| crystal | symmetry | case | theory | result |
|---|---|---|---|---|
| Ru9Ir7 | P3m1, #156 | Pd atom occupying a Ru lattice site (site 7 of 9), with 11.1% palladium | v2-sregTM | DOS near EF (about ±0.4 eV) 0.986 states/eV per atom |
| mitrofanovite Pt3Te4 | R-3m | Ir substituting for Pt (next to 3 Pt and 3 Te), 1 in 12 | r²SCAN | substitution energy E_sub 0.82 eV |
| Zr4Fe2As3 | Amm2, #38 | - | HSE06 | calculated electronic band gap 0.00 eV |
| Nb12MoAl3 | Pmmm, #47 | Hg atom occupying an Al lattice site (site 1 of 2), site fraction 1/6 | r²SCAN | DOS near EF (about ±0.4 eV) 0.923 states/eV per atom |